{"compound": "a-Al2O3 slab with 7.2 surface OH per nm²", "system": "MoCl5 adsorbed on a full inhibitor layer of butylphosphonic acid (bound by BuPO3H2 + OH* → PC4H10O3* + H2O; 5.4 per nm²), surface cell area 1.11 nm²", "method": "optB88-vdW//r2SCAN+rVV10", "remark": "not checked against measurements; one patch of a glass that a learned potential made; the reference layer relaxed to a lower form; the slab has a lower form", "molecular adsorption energy (negative if bound) [eV]": -0.69}
{"compound": "self-trapped holes (a peroxide at charge +2) in amorphous In-Ga-Zn oxide (In:Ga:Zn = 2:3:1)", "system": "on atoms within a few Å of an O site at the top of the valence band, originally bonded to Ga at 1.90 Å, Zn at 1.96 Å, In at 2.09 Å", "method": "r2SCAN", "remark": "a learned potential made the glass; not checked against measurements, and a related check on crystals missed; a single hole may be bound too weakly; one site in one model; the holes would rather be in the valence band", "transition level below conduction band (+1/0) [eV]": 1.71, "transition level above valence band (+1/0) [eV]": -0.03}
{"compound": "gaseous Ga(AsH3)⁻", "system": "triplet, anion of: (arsine)gallium", "method": "ωB97X-D3(BJ)", "Hirshfeld charge on the Ga atom [e]": -0.78, "Hirshfeld charge on the arsine ligand [e]": -0.22, "Hirshfeld spin population on the Ga atom": 1.52, "Hirshfeld spin population on the arsine ligand": 0.47}
{"compound": "gaseous Mg(OH)", "system": "name: hydroxomagnesium", "method": "binary-encounter-Bethe (BEB) theory on Hartree-Fock orbitals with an ωB97M-V threshold", "remark": "not checked against measurements", "total electron-impact ionization cross section at 8 eV [Å²]": 0.183, "total electron-impact ionization cross section at 10 eV [Å²]": 0.765, "total electron-impact ionization cross section at 12 eV [Å²]": 1.25, "total electron-impact ionization cross section at 15 eV [Å²]": 2.11, "total electron-impact ionization cross section at 20 eV [Å²]": 3.18, "total electron-impact ionization cross section at 30 eV [Å²]": 4.35}
{"compound": "quartz (SiO2)", "space_group": "P3221", "system": "B in an interstitial position, charge -1, atom: B with 1 O at 1.31 Å and 2 Si at 1.96 to 1.98 Å, part of the defect", "method": "HSE06 ΔSCF on r2SCAN geometries", "remark": "such values missed their lab check, which had only other elements", "core-level B 1s binding-energy shift (relative to B on Si's site at charge -1) [eV]": -3.17}
{"compound": "LaIrIn2", "space_group": "Cmcm", "system": "r2SCAN structure, axes a < c < b", "method": "PBEsol + Boltzmann transport with a constant mean free path", "remark": "the same calculation in r2SCAN missed its lab check; the mean Hall coefficient's sign depends on the scattering that is assumed", "ordinary weak-field Hall coefficient at 295 K (negative if electron-like) (field along a) [×10⁻¹⁰ m³/C]": -5.33, "ordinary weak-field Hall coefficient at 295 K (negative if electron-like) (field along b) [×10⁻¹⁰ m³/C]": 1.03, "ordinary weak-field Hall coefficient at 295 K (negative if electron-like) (field along c) [×10⁻¹⁰ m³/C]": -2.10, "ordinary weak-field Hall coefficient at 295 K (negative if electron-like) (averaged over directions) [×10⁻¹⁰ m³/C]": -2.13}
{"compound": "*NH3 → *NH2 + *H over Ru(10-11)", "method": "RPBE//rev-vdW-DF2", "activation barrier from the adsorbed reactant [eV]": 1.05, "energy of the transition state relative to the gas-phase reactant [eV]": 0.33}
{"compound": "amorphous SiCN:H with a hydrogen content of 39 at.% (simulation cell Si36N22C28H54)", "system": "reaction Si-N + H2O → Si-OH + H-N of one molecule with one Si-N bond, average of 3 typical bonds", "method": "rev-vdW-DF2 on r2SCAN+rVV10 geometries", "remark": "barely checked against measurements; the glass is a bond-switching model; probably about 0.2 eV too low, to judge by coupled cluster on molecules; at some sites the attacked bond doesn't fully break", "transition-state energy (relative to the free gas and the empty glass) [eV]": 1.57, "activation barrier (from the molecule's lowest state beside the bond) [eV]": 1.90}
{"compound": "amorphous Si:H at 10 at.% H concentration (cell composition H12Si108)", "system": "reaction Si-H + HF → Si-F + H2 of one molecule with one Si-H bond, average of 3 typical bonds", "method": "rev-vdW-DF2 on r2SCAN+rVV10 geometries", "remark": "barely checked against measurements; a learned potential made the glass; some cells of the glass have a lower form; probably about 0.2 eV too low, to judge by coupled cluster on molecules", "transition-state energy (relative to the free gas and the empty glass) [eV]": 1.21}
{"compound": "Sc-doped polar orthorhombic HfO2 (Pca2₁) with Sc on 12.5% of cation sites and charge-compensating vacancies on 3.12% of O sites", "system": "zero stress, single Hf28Sc4O62 SQS, lowest-energy unconstrained switching path found, 32 f.u. reversed", "method": "LDA", "remark": "not checked against measurements", "switching barrier [meV per formula unit]": 24.9}
{"compound": "bare TiN(100) versus amorphous SiO2 with 4.1 OH per nm²", "system": "initial uptake of bis(ethylbenzene)molybdenum after the inhibitor (dimethylamino)trimethylsilane (100 Pa; a layer with a one-molecule gap in each cell wherever it stays), precursor at 10 Pa", "method": "transition-state theory on r2SCAN+rVV10 (no better than guessing on published processes)", "remark": "this method missed its lab check on sticking probabilities; first steps on ideal surfaces, not a film's selectivity; one patch of a glass that a learned potential made; the limits are for a further step that takes 1 s or no time; the slab has a lower form; this approach missed its lab check on selectivity; uptake on SiO2 is rough; uptake on TiN(100) may be too high", "lower limit of log10 of the uptake rate on TiN(100) over that on SiO2 (150 °C)": 22.4, "upper limit of log10 of the uptake rate on TiN(100) over that on SiO2 (150 °C)": 26.4}
{"compound": "half-monolayer (2×1) phase of O in triply coordinated sites on Mo(110)", "system": "C atom (bonded to 2 H and 2 C; one of 2 alike) of intact adsorbed (benzene)(1,3-cyclohexadiene)ruthenium, adsorbed at an areal density of 0.89/nm²", "method": "r2SCAN on r2SCAN+rVV10 geometries", "remark": "partly dissociated, with a bond stretched by over 18%; at best metastable, as a reacted form is lower; the hole is probably overscreened in this small cell; a charge-transfer final state, so the main line may lie higher", "Bader charge of C (with the core hole, counting its charge) [e]": -1.04, "adsorbate's gain of Bader electrons with the core hole (which overstates the charge transfer)": 0.69}